Q: What does harmonic transition-state theory on rev-vdW-DF2 give for the reaction TiF4* + SiH3* → TiF3* + SiH3F* on Si-terminated C49-TiSi2(021) (axes a < c < b) (remark: this method missed its lab check on barriers; only an estimate, as no saddle converged; further bonds break past the saddle)?
A: The log10 of the forward rate constant in s⁻¹ (200 °C, per site at unit coverages) is 5.3, the log10 of the forward rate constant in s⁻¹ (300 °C, per site at unit coverages) is 6.3 and the log10 of the forward rate constant in s⁻¹ (400 °C, per site at unit coverages) is 7.0.

Q: What does harmonic transition-state theory on RPBE//rev-vdW-DF2 give for CHNH$_{2}$(ad) → CHNH(ad) + H(ad) on β-Mo$_{2}$N(001) (Mo/N-terminated)?
A: The log10 of the forward rate constant in s⁻¹ (200 °C) is 5.6, the log10 of the forward rate constant in s⁻¹ (300 °C) is 6.9, the log10 of the forward rate constant in s⁻¹ (400 °C) is 7.8 and the log10 of the backward rate constant in s⁻¹ (300 °C, per site at unit coverages) is 0.9.

Task: estimate the harmonic transition-state theory on r2SCAN+rVV10//rev-vdW-DF2 result for the reaction CH$_{2}$CHCH$_{2}$* + O* → CH$_{2}$CCH$_{2}$* + OH* on the Ir(111) surface (remark: the same calculation in rev-vdW-DF2 missed its lab check on barriers).
Answer: log10 of the forward rate constant in s⁻¹ (200 °C, per site at unit coverages) -1.7, log10 of the forward rate constant in s⁻¹ (300 °C, per site at unit coverages) 0.8, log10 of the forward rate constant in s⁻¹ (400 °C, per site at unit coverages) 2.6 and log10 of the backward rate constant in s⁻¹ (300 °C, per site at unit coverages) 2.4

Task: estimate the harmonic transition-state theory on optB88-vdW//rev-vdW-DF2 result for *CH$_{3}$CH$_{2}$CHC → *CH$_{3}$CHCHC + *H over W(110) (remark: the same calculation in rev-vdW-DF2 missed its lab check on barriers).
Answer: log10 of the forward rate constant in s⁻¹ (200 °C) 9.9, log10 of the forward rate constant in s⁻¹ (300 °C) 10.4, log10 of the forward rate constant in s⁻¹ (400 °C) 10.8 and log10 of the backward rate constant in s⁻¹ (300 °C, per site at unit coverages) 5.8

Q: What does harmonic transition-state theory on optB88-vdW//rev-vdW-DF2 give for the reaction CH3CNCH3* → CH3NCCH2* + H* on Cu(111) (remark: the same calculation in rev-vdW-DF2 missed its lab check on barriers)?
A: The log10 of the forward rate constant in s⁻¹ (200 °C) is -3.1, the log10 of the forward rate constant in s⁻¹ (300 °C) is -0.4, the log10 of the forward rate constant in s⁻¹ (400 °C) is 1.4 and the log10 of the backward rate constant in s⁻¹ (300 °C, per site at unit coverages) is 7.2.

Q: What does harmonic transition-state theory on optB88-vdW//rev-vdW-DF2 give for *CH$_{3}$O → *HCHO + *H over Mo(111) (remark: the same calculation in rev-vdW-DF2 missed its lab check on barriers)?
A: The log10 of the forward rate constant in s⁻¹ (200 °C) is 6.0, the log10 of the forward rate constant in s⁻¹ (300 °C) is 7.0, the log10 of the forward rate constant in s⁻¹ (400 °C) is 7.8 and the log10 of the backward rate constant in s⁻¹ (300 °C, per site at unit coverages) is 5.6.

Task: estimate the harmonic transition-state theory on RPBE//rev-vdW-DF2 result for *CHNH → *HCN + *H on CoSi$_{2}$(111) (Si-terminated).
Answer: log10 of the forward rate constant in s⁻¹ (200 °C) -0.5, log10 of the forward rate constant in s⁻¹ (300 °C) 1.9, log10 of the forward rate constant in s⁻¹ (400 °C) 3.6 and log10 of the backward rate constant in s⁻¹ (300 °C, per site at unit coverages) 2.3

Q: What does harmonic transition-state theory on rev-vdW-DF2 give for the reaction RuO(PhEt)* → RuO* + PhEt* on Ru(10-15) (PhEt: ethylbenzene) (remark: this method missed its lab check on barriers; the barrier may be too low, as DFT didn't follow the whole path)?
A: The log10 of the forward rate constant in s⁻¹ (200 °C) is 9.9, the log10 of the forward rate constant in s⁻¹ (300 °C) is 10.5, the log10 of the forward rate constant in s⁻¹ (400 °C) is 10.8 and the log10 of the backward rate constant in s⁻¹ (300 °C, per site at unit coverages) is 7.3.

Task: estimate the harmonic transition-state theory on optB88-vdW//rev-vdW-DF2 result for the reaction Al(Me-amd)(CH3)* → Al(CH3)* + Me-amd* on Al/Co-terminated CoAl(110) (Me-amd: N,N'-dimethylacetamidinate) (remark: the same calculation in rev-vdW-DF2 missed its lab check on barriers).
Answer: log10 of the forward rate constant in s⁻¹ (200 °C) 9.2, log10 of the forward rate constant in s⁻¹ (300 °C) 9.5, log10 of the forward rate constant in s⁻¹ (400 °C) 9.8 and log10 of the backward rate constant in s⁻¹ (300 °C, per site at unit coverages) 8.7

Q: What does harmonic transition-state theory on RPBE//rev-vdW-DF2 give for CHNH$_{2}$_ad → CHNH_ad + H_ad on Al-terminated γ-TiAl (110)?
A: The log10 of the forward rate constant in s⁻¹ (200 °C) is 3.2, the log10 of the forward rate constant in s⁻¹ (300 °C) is 4.9, the log10 of the forward rate constant in s⁻¹ (400 °C) is 6.1 and the log10 of the backward rate constant in s⁻¹ (300 °C, per site at unit coverages) is 0.3.

Q: What does harmonic transition-state theory on RPBE//rev-vdW-DF2 give for the reaction of adsorbed Al(CH$_{3}$)$_{3}$Cl with adsorbed Rh(CO)$_{2}$ to form adsorbed Al(CH$_{3}$)$_{2}$Cl and Rh(CH$_{3}$)(CO)$_{2}$ on Rh(111) (remark: a pose with a barely broken bond is lower; the barrier may be too low, as DFT didn't follow the whole path; only an estimate, as no saddle converged)?
A: The log10 of the forward rate constant in s⁻¹ (200 °C, per site at unit coverages) is 9.0, the log10 of the forward rate constant in s⁻¹ (300 °C, per site at unit coverages) is 9.6 and the log10 of the forward rate constant in s⁻¹ (400 °C, per site at unit coverages) is 10.0.

Q: What does harmonic transition-state theory on r2SCAN+rVV10//rev-vdW-DF2 give for AlHCl$_{2}$* → AlHCl* + Cl* on Al/Ir-terminated IrAl(110) (remark: the same calculation in rev-vdW-DF2 missed its lab check on barriers; a bond is so stretched that an adsorbate may be little more than its pieces)?
A: The log10 of the forward rate constant in s⁻¹ (200 °C) is 9.6, the log10 of the forward rate constant in s⁻¹ (300 °C) is 10.1, the log10 of the forward rate constant in s⁻¹ (400 °C) is 10.5 and the log10 of the backward rate constant in s⁻¹ (300 °C, per site at unit coverages) is 11.4.

Task: estimate the harmonic transition-state theory on r2SCAN+rVV10//rev-vdW-DF2 result for CO(ads) → C(ads) + O(ads) over Si-terminated Mo$_{3}$Si (110) (remark: the same calculation in rev-vdW-DF2 missed its lab check on barriers; a much lower path may exist).
Answer: log10 of the forward rate constant in s⁻¹ (200 °C) -9.7, log10 of the forward rate constant in s⁻¹ (300 °C) -5.9, log10 of the forward rate constant in s⁻¹ (400 °C) -3.3, log10 of the backward rate constant in s⁻¹ (300 °C, per site at unit coverages) 1.1 and log10 of the reaction probability per collision from the gas (300 °C) -7.1

Task: estimate the harmonic transition-state theory on RPBE//rev-vdW-DF2 result for the reaction Ni(CH2CHCH2)(Cp)* + H* → Ni(CH2CHCH2)* + CpH* on Al/Ni-terminated NiAl(110) (remark: the path may rise further; only an estimate, as no saddle converged).
Answer: log10 of the forward rate constant in s⁻¹ (200 °C, per site at unit coverages) -10.4, log10 of the forward rate constant in s⁻¹ (300 °C, per site at unit coverages) -6.5, log10 of the forward rate constant in s⁻¹ (400 °C, per site at unit coverages) -3.7 and log10 of the backward rate constant in s⁻¹ (300 °C, per site at unit coverages) -3.9

Q: What does harmonic transition-state theory on rev-vdW-DF2 give for the reaction SiCl$_{3}$* → SiCl$_{2}$* + Cl* on Ru/Si-terminated CsCl-type RuSi(110) (remark: this method missed its lab check on barriers; the saddle is mainly another motion than the bond's breaking)?
A: The log10 of the forward rate constant in s⁻¹ (200 °C) is 4.7, the log10 of the forward rate constant in s⁻¹ (300 °C) is 6.2, the log10 of the forward rate constant in s⁻¹ (400 °C) is 7.2 and the log10 of the backward rate constant in s⁻¹ (300 °C, per site at unit coverages) is 8.7.

Q: What does harmonic transition-state theory on r2SCAN+rVV10//rev-vdW-DF2 give for the reaction SiF2I2* → SiFI2* + F* on Ni-terminated δ-Ni2Si(100) (axes b < a < c) (remark: the same calculation in rev-vdW-DF2 missed its lab check on barriers; the path may rise further; only an estimate, as no saddle converged; further bonds break past the saddle)?
A: The log10 of the forward rate constant in s⁻¹ (200 °C) is 10.1, the log10 of the forward rate constant in s⁻¹ (300 °C) is 10.5, the log10 of the forward rate constant in s⁻¹ (400 °C) is 10.7, the log10 of the backward rate constant in s⁻¹ (300 °C, per site at unit coverages) is 3.8 and the log10 of the reaction probability per collision from the gas (300 °C) is 0.0.

Task: estimate the harmonic transition-state theory on RPBE//rev-vdW-DF2 result for Al(C$_{2}$H$_{5}$)$_{2}$(CH$_{3}$)* → Al(C$_{2}$H$_{5}$)$_{2}$* + CH$_{3}$* on Al-terminated Al$_{3}$Ta(110) (remark: no saddle, as the path falls straight to the products).
Answer: log10 of the forward rate constant in s⁻¹ (200 °C) 12.9, log10 of the forward rate constant in s⁻¹ (300 °C) 13.0, log10 of the forward rate constant in s⁻¹ (400 °C) 13.0, log10 of the backward rate constant in s⁻¹ (300 °C, per site at unit coverages) 9.8 and log10 of the reaction probability per collision from the gas (300 °C) -6.0

Task: estimate the harmonic transition-state theory on RPBE//rev-vdW-DF2 result for the reaction Ta(HBr)NBr2* → TaNBr2* + HBr* on N-terminated ε-TaN(10-11) (remark: no saddle, as the path falls straight to the products).
Answer: log10 of the forward rate constant in s⁻¹ (200 °C) 12.1, log10 of the forward rate constant in s⁻¹ (300 °C) 12.1, log10 of the forward rate constant in s⁻¹ (400 °C) 12.1 and log10 of the backward rate constant in s⁻¹ (300 °C, per site at unit coverages) 6.2

Task: estimate the harmonic transition-state theory on r2SCAN+rVV10//rev-vdW-DF2 result for the reaction RuCp2* → Ru(Cp)* + (Cp)* on Al-terminated RuAl(100) (remark: the same calculation in rev-vdW-DF2 missed its lab check on barriers; the saddle is mainly another motion than the bond's breaking).
Answer: log10 of the forward rate constant in s⁻¹ (200 °C) -7.5, log10 of the forward rate constant in s⁻¹ (300 °C) -4.1, log10 of the forward rate constant in s⁻¹ (400 °C) -1.8, log10 of the backward rate constant in s⁻¹ (300 °C, per site at unit coverages) -19.2 and log10 of the reaction probability per collision from the gas (300 °C) -15.1

Q: What does harmonic transition-state theory on rev-vdW-DF2 give for the reaction CCHCO* → CHC* + CO* on Co(0001) (remark: this method missed its lab check on barriers)?
A: The log10 of the forward rate constant in s⁻¹ (200 °C) is 8.7, the log10 of the forward rate constant in s⁻¹ (300 °C) is 9.6, the log10 of the forward rate constant in s⁻¹ (400 °C) is 10.2 and the log10 of the backward rate constant in s⁻¹ (300 °C, per site at unit coverages) is 1.2.

Q: What does harmonic transition-state theory on optB88-vdW//rev-vdW-DF2 give for AlI$_{2}$* → AlI* + I* on Al/Sc-terminated Al$_{3}$Sc(111) (remark: the same calculation in rev-vdW-DF2 missed its lab check on barriers)?
A: The log10 of the forward rate constant in s⁻¹ (200 °C) is 11.5, the log10 of the forward rate constant in s⁻¹ (300 °C) is 11.7, the log10 of the forward rate constant in s⁻¹ (400 °C) is 11.8 and the log10 of the backward rate constant in s⁻¹ (300 °C, per site at unit coverages) is 10.4.

Q: What does harmonic transition-state theory on optB88-vdW//rev-vdW-DF2 give for the reaction CH* → C* + H* on Si-terminated PtSi(011) (axes b < a < c) (remark: the same calculation in rev-vdW-DF2 missed its lab check on barriers; the surface itself rearranges)?
A: The log10 of the forward rate constant in s⁻¹ (200 °C) is -7.8, the log10 of the forward rate constant in s⁻¹ (300 °C) is -4.1, the log10 of the forward rate constant in s⁻¹ (400 °C) is -1.5 and the log10 of the backward rate constant in s⁻¹ (300 °C, per site at unit coverages) is 1.6.

Q: What does harmonic transition-state theory on r2SCAN+rVV10//rev-vdW-DF2 give for CH$_{2}$C* → CHC* + H* on N/Ti-terminated TiN(100) (remark: the same calculation in rev-vdW-DF2 missed its lab check on barriers)?
A: The log10 of the forward rate constant in s⁻¹ (200 °C) is -0.4, the log10 of the forward rate constant in s⁻¹ (300 °C) is 2.1, the log10 of the forward rate constant in s⁻¹ (400 °C) is 3.9 and the log10 of the backward rate constant in s⁻¹ (300 °C, per site at unit coverages) is 6.3.

Q: What does harmonic transition-state theory on optB88-vdW//rev-vdW-DF2 give for the reaction SiBr2I2* → SiBrI2* + Br* on Si-terminated hexagonal MoSi2(10-11) (remark: the same calculation in rev-vdW-DF2 missed its lab check on barriers; the surface itself rearranges)?
A: The log10 of the forward rate constant in s⁻¹ (200 °C) is 8.2, the log10 of the forward rate constant in s⁻¹ (300 °C) is 9.0, the log10 of the forward rate constant in s⁻¹ (400 °C) is 9.6, the log10 of the backward rate constant in s⁻¹ (300 °C, per site at unit coverages) is -1.9 and the log10 of the reaction probability per collision from the gas (300 °C) is -2.0.